Computed values

Formula; Space group; Theory; Remark; Energy of formation [eV/atom]
HfRuCuSi2; I-4m2, No. 119; HSE; -; -0.60
ordered In2Se2.5S0.5; Pm, No. 6; GGA-PBEsol; -; -0.51
Ba4PBiO; I4mm, No. 107; vdW-DF-cx; -; -1.67
SrTiPt; P4/nmm, No. 129; HSE; -; -0.69
RhPt3; Pmmm, No. 47; r²SCAN; -; -0.01
Ba2CdS3; Immm, No. 71; r²SCAN; -; -1.78
Hf2Mo3Pt; R-3m, No. 166; HSE; -; -0.35
Ba2MgP2; Cmc21, No. 36; GGA-PBEsol; -; -1.03
ordered La2Si1.5Ge0.5O7; Pm, No. 6; r²SCAN; -; -3.30
La2AuZnSi2; P-6m2, No. 187; OFR2; doubtful: it includes the strain energy of another functional's geometry; -0.79
CsK3BeBi2; R3m, No. 160; GGA-PBEsol; -; -0.25
Pb4Cd2Se3S3; C2; r²SCAN; -; -0.67
CoGe2; I4/mcm, No. 140; SevenNet-l3i5 (machine-learned potential); -; -0.17
Zr3Ti6C2N; C2/m, No. 12; vdW-DF3-opt2; doubtful: it includes the strain energy of another functional's geometry; -0.69
SrPtAs; P63/mmc, No. 194; r²SCAN; -; -1.16
TaHfRu6; P4/mmm, No. 123; r2SCAN+SOC; -; -0.20